At the r²SCAN-D4//ωB97X-D3(BJ) level, the O-loss channel forming CrCl4⁻ in DEA to gaseous CrOCl4 (remark: not checked against measurements) shows a 0 K thermochemical limit for the reaction of -1.10 eV.
According to PBE0-D3(BJ)//ωB97X-D3(BJ), the gas-phase dissociative ionization e⁻ + TeEtF → TeF + C2H5⁺ + 2 e⁻ (remark: not checked against measurements) has a 0 K thermochemical limit for the reaction of 10.37 eV.
According to B2GP-PLYP-D3(BJ)//ωB97X-D3(BJ), the gas-phase ion-pair formation e⁻ + TaF5(NCMe) → TaF4(NCMe)⁺ + F⁻ + e⁻ (NCMe: acetonitrile) (remark: not checked against measurements) has a 0 K thermochemical limit for the reaction of 8.93 eV.
At the ωB97M-V//ωB97X-D3(BJ) level, the gas-phase EI fragmentation pathway AsOF + e⁻ → AsO + F⁺ + 2e⁻ (remark: not checked against measurements) shows a 0 K thermochemical limit for the reaction of 22.27 eV.
According to r²SCAN-D4//ωB97X-D3(BJ), electron-induced dipolar dissociation (DD) of an isolated CoBr molecule into Co⁺ and Br⁻ (remark: not checked against measurements; the double hybrid and the other functionals disagree) has a 0 K thermochemical limit for the reaction of 8.12 eV.
According to PBE0-D3(BJ)//ωB97X-D3(BJ), the gas-phase dissociative ionization e⁻ + SiH3(CH2SiMe3) → SiH3⁺ + CH2SiMe3 + 2 e⁻ (remark: not checked against measurements) has a 0 K thermochemical limit for the reaction of 11.85 eV.
According to PBE0-D3(BJ)//ωB97X-D3(BJ), the gas-phase ion-pair dissociation e⁻ + SbOBr3 → SbBr3⁺ + O⁻ + e⁻ (remark: not checked against measurements) has a 0 K thermochemical limit for the reaction of 10.48 eV.
According to ωB97M-V//ωB97X-D3(BJ), the gas-phase dissociative ionization e⁻ + GeMe3(NCO) → GeMe3⁺ + NCO + 2 e⁻ (remark: not checked against measurements) has a 0 K thermochemical limit for the reaction of 10.76 eV.
At the CCSD(T)//ωB97X-D3(BJ) level, the gas-phase ion-pair dissociation e⁻ + CF2Br → CF2⁺ + Br⁻ + e⁻ (remark: not checked against measurements) shows a 0 K thermochemical limit for the reaction of 9.45 eV.
According to CCSD(T)//ωB97X-D3(BJ), the gas-phase dissociative electron attachment e⁻ + WH2F3 → WH2F2⁻ + F (remark: not checked against measurements; a ground state's spin is unsure) has a 0 K thermochemical limit for the reaction of 3.75 eV.
At the r²SCAN-D4//ωB97X-D3(BJ) level, the gas-phase dissociative electron attachment e⁻ + SiMe3(NC4H8) → SiMe3⁻ + NC4H8 (ligand: pyrrolidino) (remark: not checked against measurements) shows a 0 K thermochemical limit for the reaction of 2.98 eV.
At the PBE0-D3(BJ)//ωB97X-D3(BJ) level, the gas-phase dissociative ionization e⁻ + HfCl2(OtBu) → HfCl(OtBu) + Cl⁺ + 2 e⁻ (remark: not checked against measurements; the spin-orbit correction may lower a closed shell slightly too much) shows a 0 K thermochemical limit for the reaction of 18.25 eV.
According to B2GP-PLYP-D3(BJ)//ωB97X-D3(BJ), the gas-phase ion-pair formation e⁻ + Ti(MeCp)I3 → Ti(MeCp)I2⁺ + I⁻ + e⁻ (remark: not checked against measurements) has a 0 K thermochemical limit for the reaction of 6.84 eV.
At the PBE0-D3(BJ)//ωB97X-D3(BJ) level, the electron-induced ion-pair dissociation of gaseous TeH(SiH3) into SiH3⁺ and TeH⁻ (remark: not checked against measurements) shows a 0 K thermochemical limit for the reaction of 8.87 eV.
At the ωB97M-V//ωB97X-D3(BJ) level, the gas-phase EI fragmentation pathway MgH(NH2) + e⁻ → Mg(NH2) + H⁺ + 2e⁻ (remark: not checked against measurements) shows a 0 K thermochemical limit for the reaction of 16.56 eV.
At the B2GP-PLYP-D3(BJ)//ωB97X-D3(BJ) level, the gas-phase dissociative ionization e⁻ + Te(vinyl)Cl → Te(vinyl)⁺ + Cl + 2 e⁻ (remark: not checked against measurements) shows a 0 K thermochemical limit for the reaction of 10.75 eV.
According to ωB97M-V//ωB97X-D3(BJ), the gas-phase dissociative ionization e⁻ + Ti(NMe2)3 → Ti(NMe2)2⁺ + NMe2 + 2 e⁻ (remark: not checked against measurements) has a 0 K thermochemical limit for the reaction of 9.27 eV.
According to PBE0-D3(BJ)//ωB97X-D3(BJ), gas-phase dissociative attachment (e + SiCl2(NH2)2 → NH2 + SiCl2(NH2)⁻) (remark: not checked against measurements) has a 0 K thermochemical limit for the reaction of 2.46 eV.
At the CCSD(T)//ωB97X-D3(BJ) level, Cl-atom loss on electron ionization of gaseous BOCl2 (products: BOCl⁺ + Cl + 2 e⁻) (remark: not checked against measurements) shows a 0 K thermochemical limit for the reaction of 13.46 eV.
At the PBE0-D3(BJ)//ωB97X-D3(BJ) level, H-atom loss on electron ionization of gaseous ReO2H (products: ReO2⁺ + H + 2 e⁻) (remark: not checked against measurements; a ground state's spin is unsure) shows a 0 K thermochemical limit for the reaction of 12.51 eV.
According to CCSD(T)//ωB97X-D3(BJ), the gas-phase dissociative ionization e⁻ + InMe(OiPr) → In(OiPr)⁺ + CH3 + 2 e⁻ (remark: not checked against measurements) has a 0 K thermochemical limit for the reaction of 8.92 eV.
According to B2GP-PLYP-D3(BJ)//ωB97X-D3(BJ), the gas-phase dissociative electron attachment e⁻ + Ir(EtCp) → Ir⁻ + EtCp (remark: not checked against measurements) has a 0 K thermochemical limit for the reaction of 1.65 eV.
At the ωB97M-V//ωB97X-D3(BJ) level, Br-atom loss on electron ionization of gaseous AlFBr (products: AlF⁺ + Br + 2 e⁻) (remark: not checked against measurements) shows a 0 K thermochemical limit for the reaction of 11.74 eV.
At the r²SCAN-D4//ωB97X-D3(BJ) level, the gas-phase dissociative ionization e⁻ + AsH2(NCO) → AsH2⁺ + NCO + 2 e⁻ (remark: not checked against measurements) shows a 0 K thermochemical limit for the reaction of 12.71 eV.